Computed values

We ran LAK on cubic Zr-Au compound ZrAu₇ (space group Fm3̄m) and found that its volume is 19.6 Å³/atom.

We ran TASK on tetragonal U-Ni-In compound U₂Ni₂In (space group P4/mbm) (+2.4% (001) biaxial strain) and found that its density of states within about 0.2 eV of the Fermi level is 1.481 states/eV per atom, its spin polarisation near the Fermi level is 71.24 % and its largest spin moment on one atom is 2.236 μB.

When Nb2Ir2GaBi (space group I-42d) is calculated with HSE06 (remark: doubtful), the mean electron effective mass is 0.28 m_e.

When orthorhombic W-Ir-Co compound WIr₂Co (space group Ama2) is calculated with r2SCAN, the formation energy is -0.23 eV/atom.